DFT results

NaMg3In2 (space group P4/mmm) | phonons alone in r²SCAN, at 300 K | r2SCAN electron mean free path at room temperature 12.1 nm
Li3PdH3 (space group P4/mmm) | phonons alone in r²SCAN, at 300 K | r2SCAN electron mean free path at room temperature 17.3 nm
NaCl-type ThGe | phonons alone in r²SCAN, at 300 K | r2SCAN electron mean free path at room temperature 24.5 nm
LaCd3 (space group Fm-3m) | phonons alone in r²SCAN, at 300 K | r2SCAN electron mean free path at room temperature 7.5 nm
CeRhGeN (space group P4/nmm) | phonons alone in r²SCAN, at 300 K | r2SCAN electron mean free path at room temperature 9.6 nm
Li2PdAu (space group Fm-3m) | phonons alone in r²SCAN, at 300 K | r2SCAN electron mean free path at room temperature 25.7 nm
Li2Al3Sn (space group P4/mmm) | phonons alone in r²SCAN, at 300 K | r2SCAN electron mean free path at room temperature 10.6 nm
Pt2Ga (space group Fm-3m) | phonons alone in r²SCAN, at 300 K | r2SCAN electron mean free path at room temperature 29.3 nm
LaOs2SiP (space group I4mm) | phonons alone in r²SCAN, at 300 K | r2SCAN electron mean free path at room temperature 6.1 nm
LaOs2Ge2 (space group I4/mmm) | phonons alone in r²SCAN, at 300 K | r2SCAN electron mean free path at room temperature 6.5 nm
BaRu2P2 (space group I4/mmm) | phonons alone in r²SCAN, at 300 K | r2SCAN electron mean free path at room temperature 11.8 nm
CaMg2 (space group Fd-3m) | phonons alone in r²SCAN, at 300 K | r2SCAN electron mean free path at room temperature 16.0 nm
NaBa(BH4)2 (space group R-3m) | phonons alone in r²SCAN, at 300 K | r2SCAN electron mean free path at room temperature 2.5 nm
Li2PdGe (space group F-43m) | phonons alone in r²SCAN, at 300 K | r2SCAN electron mean free path at room temperature 8.3 nm
HfBe5 (space group P6/mmm) | phonons alone in r²SCAN, at 300 K | r2SCAN electron mean free path at room temperature 9.9 nm
LiPdZn2 (space group Fm-3m) | phonons alone in r²SCAN, at 300 K | r2SCAN electron mean free path at room temperature 12.7 nm